compound	space group	method	result
CaLa₂TiO₆	P2₁/c, No. 14	r2SCAN	first moment of the normalized calcium partial phonon density of states 269 cm^-1; first moment of the normalized lanthanum partial phonon density of states 124 cm^-1; first moment of the normalized titanium partial phonon density of states 302 cm^-1; first moment of the normalized oxygen partial phonon density of states 373 cm^-1
V₄SiSe₈	F4̄3m, No. 216	r2SCAN	first moment of the normalized vanadium partial phonon density of states 213 cm^-1; first moment of the normalized silicon partial phonon density of states 323 cm^-1; first moment of the normalized selenium partial phonon density of states 155 cm^-1
Sr₂HfMoO₆	P2₁/c, No. 14	r2SCAN+U	first moment of the normalized strontium partial phonon density of states 128 cm^-1; first moment of the normalized hafnium partial phonon density of states 169 cm^-1; first moment of the normalized molybdenum partial phonon density of states 256 cm^-1; first moment of the normalized oxygen partial phonon density of states 400 cm^-1
La3Fe2O10	C2/m	r2SCAN+U	first moment of the normalized phonon density of states 318 cm^-1; Debye temperature θD from the average phonon frequency 611 K; maximum phonon gap 0 cm^-1; vibrational zero-point energy 59.2 meV atom⁻¹; constant-volume specific heat capacity at 298 K 0.435 kJ/(kg K)
Ag₃CuS₂	I4₁/a, No. 88	r2SCAN	first moment of the normalized silver partial phonon density of states 70 cm^-1; first moment of the normalized copper partial phonon density of states 135 cm^-1; first moment of the normalized sulfur partial phonon density of states 234 cm^-1
zircon-type lutetium phosphate	-	r2SCAN	first moment of the normalized lutetium partial phonon density of states 142 cm^-1; first moment of the normalized phosphorus partial phonon density of states 655 cm^-1; first moment of the normalized oxygen partial phonon density of states 523 cm^-1
anti-bixbyite beryllium nitride	-	r2SCAN	first moment of the normalized beryllium partial phonon density of states 637 cm^-1; first moment of the normalized nitrogen partial phonon density of states 632 cm^-1
Ni2Zn3Ge	Fd-3m	r2SCAN	first moment of the normalized nickel partial phonon density of states 189 cm^-1; first moment of the normalized zinc partial phonon density of states 127 cm^-1; first moment of the normalized germanium partial phonon density of states 187 cm^-1
La₂AgCuO₂Te₂	P4̄m2, No. 115	r2SCAN	first moment of the normalized silver partial phonon density of states 78 cm^-1; first moment of the normalized lanthanum partial phonon density of states 126 cm^-1; first moment of the normalized copper partial phonon density of states 64 cm^-1; first moment of the normalized oxygen partial phonon density of states 344 cm^-1; first moment of the normalized tellurium partial phonon density of states 103 cm^-1
PtSnSe	Pca2₁, No. 29	r2SCAN	first moment of the normalized platinum partial phonon density of states 126 cm^-1; first moment of the normalized tin partial phonon density of states 150 cm^-1; first moment of the normalized selenium partial phonon density of states 175 cm^-1
spinel zinc chromite	-	r2SCAN+U	first moment of the normalized zinc partial phonon density of states 191 cm^-1; first moment of the normalized chromium partial phonon density of states 325 cm^-1; first moment of the normalized oxygen partial phonon density of states 496 cm^-1
SrMg5Bi4	P-3m1	r2SCAN+rVV10	first moment of the normalized strontium partial phonon density of states 101 cm^-1; first moment of the normalized magnesium partial phonon density of states 190 cm^-1; first moment of the normalized bismuth partial phonon density of states 71 cm^-1